At the harmonic transition-state theory on optB88-vdW//rev-vdW-DF2 level, the surface reaction IrF$_6$* + Al* ⟶ IrF$_5$* + AlF* on the Ir(111) slab (remark: the same calculation in rev-vdW-DF2 missed its lab check on barriers; the barrier may be too low, as DFT didn't follow the whole path) shows a base-10 logarithm of the per-site forward rate constant in s⁻¹ at 200 °C and unit coverages of 12.1, a base-10 logarithm of the per-site forward rate constant in s⁻¹ at 300 °C and unit coverages of 12.2, a base-10 logarithm of the per-site forward rate constant in s⁻¹ at 400 °C and unit coverages of 12.2 and a lg(k$_{rev}$/s⁻¹) at 300 °C, site-normalised, unit coverages of -15.0.
According to HSE06, a copper substitutional on silicon (CuSi) in sinoite (Si$_2$N$_2$O) (charge -2, spin 1/2, about C1 symmetry, nucleus: N with 2 Si at 1.65 Å and 1 Cu at 1.89 Å, 1.89 Å from the atom with the most spin) has an a$_{iso}$(¹⁴N) of 8.31 MHz, a ¹⁴N anisotropic hyperfine constant b (A∥ = a + 2b) of 3.61 MHz, a ¹⁴N quadrupole coupling constant e²qQ/h of -1.15 MHz, an EFG asymmetry parameter η of 0.65, a spin-up minus spin-down electron count in the atom's Voronoi cell of 0.066 electrons and an integrated s spin density inside the atomic PAW sphere of 0.003 electrons.
According to r²SCAN ΔSCF on r²SCAN+rVV10 geometries, a surface O atom (bonded to Hf, and to Ta of the adsorbate; 0.1 Å above the adsorbate-free surface's top heavy atom) beside reacted Ta(NMe2)5 (turned into C10H31N5Ta (with H from the slab, on Hf and O)) on hydroxylated m-HfO$_2$(-111) with terminal and bridging OH coverages of 2.3 and 2.3 nm⁻² (coverage 0.76 per nm²) (remark: its lab check passed, but had no case like this; other products may be lower) has an O 1s BE (vs. E$_{vac}$ of the adsorbate-free surface, one-point calibration to experiment) of 534.42 eV, an E$_B$(O 1s) − E$_B$(substrate O 1s) of -0.79 eV, a ΔBE_initial(O 1s) vs. substrate peak of -0.62 eV and a final-state component of the O 1s CLS (referenced to the substrate line) of -0.17 eV.
According to rev-vdW-DF2//r²SCAN+rVV10, Hf(NO3)4 adsorbed on a full inhibitor layer of bis(dimethylamino)dimethylsilane (bound by SiMe2(NMe2)2 → SiC6H17N2* + ½ H2; 1.9 per nm²) on clean Ru(0001) surface (1.57 nm² cell) (remark: not checked against measurements; the inhibitors move aside, over an unknown barrier) has a molecular adsorption energy, E(surface + molecule) − E(surface) − E(molecule) of -2.25 eV.
According to LAK on r²SCAN geometries, an O atom (bonded to 1 In and 3 Zn; 3.62 Å from the defect) at interstitial H (charge -1; as a hydroxyl; nearest metals Zn at 2.4 Å, Zn at 2.4 Å, Ga at 3.1 Å, In at 3.4 Å and Ga at 3.4 Å) in amorphous In-Ga-Zn-O (In:Ga:Zn = 1:1:4) (remark: such values missed their lab check; a learned potential made the glass; metals trap two of the electrons, and in HSE06 such forms are almost never as stable as charge +1) has a C_Q (e²qQ/h) of ¹⁷O of -2.14 MHz.
At the r²SCAN+rVV10 on r²SCAN geometries level, amorphous Y$_2$Si$_2$O$_7$ with one added Li atom (Fermi level at mid-gap) (remark: not checked against measurements; a learned potential made the glass) shows a most stable charge state of 1 e.
According to ωB97M-V//ωB97X-D3(BJ), RhCl(CO)$_2$ + Si$_2$Cl$_6$ → Rh(SiCl$_3$)(CO)$_2$ + SiCl$_4$ (silylation, gas phase) (remark: not checked against measurements) has a molar reaction enthalpy Δ$_r$H at T = 298 K of -89.4 kJ mol⁻¹, a Gibbs free energy of the products relative to the reactants at 100 °C and 1 bar of -85.4 kJ mol⁻¹, a Gibbs free energy of the products relative to the reactants at 200 °C and 1 bar of -84.7 kJ mol⁻¹, a Gibbs free energy of the products relative to the reactants at 300 °C and 1 bar of -84.2 kJ mol⁻¹ and a Gibbs free energy of the products relative to the reactants at 400 °C and 1 bar of -83.7 kJ mol⁻¹.
At the RPBE//rev-vdW-DF2 level, the reaction PhEt* → cyclo[C(CHCH3)CHCHCHCHCH]* + H* on Mo(321) (PhEt: ethylbenzene) shows an E$_a$ from the adsorbed reactant of 0.29 eV and an E$_a$,app (from the gas-phase reactant) of -0.55 eV.
According to ωB97M-V//ωB97X-D3(BJ), the gas-phase dissociation GaF3(py)⁻ → GaF2(py)⁻ (as loosely held pieces) + F (py: pyridine) (remark: not checked against measurements) has an E$_{diss}$ at 0 K of 4.58 eV.
At the HSE06 level, a silicon substitutional on oxygen (SiO) in rhombohedral LiNbO$_3$ [#161] (remark: an unsure finite-size correction; the host's gap is unsure) shows a (+4/+6) CTL above the VBM of 4.12 eV and a (+4/+6) CTL below the CBM of 1.11 eV.
At the unimolecular rate theory on r²SCAN-D4//PBE0-D3(BJ) level, gaseous Al(CH2CHCH2)(C2H5)2 (10 Pa in 100 Pa of N2) (remark: the same calculation in ωB97M-V missed its lab check on main-group rates) shows a log10 of the upper-bound overall first-order rate of one-step unimolecular decomposition in s⁻¹ at 100 °C of -5.2, a log10 of the upper-bound overall first-order rate of one-step unimolecular decomposition in s⁻¹ at 200 °C of -1.4, a log10 of the upper-bound overall first-order rate of one-step unimolecular decomposition in s⁻¹ at 300 °C of 1.1, a log10 of the upper-bound overall first-order rate of one-step unimolecular decomposition in s⁻¹ at 400 °C of 2.9 and a minimum possible temperature for the overall single-step unimolecular decomposition rate to reach 0.01 s⁻¹ of 180 °C.
At the HSE06 level, the •Ge≡Ge3 defect near the GeO$_2$/Ge(001) interface (1.5 Å into the Ge from interface 2, total charge 0, reaction: Ge• + H2 → Ge-H + H) (remark: one path at one site in one model; the released atom ends up bonded, not free; more than one step, with one saddle converged; not checked against measurements) shows an energy of the transition state with respect to the neutral dangling bond plus free H$_2$ of 1.72 eV.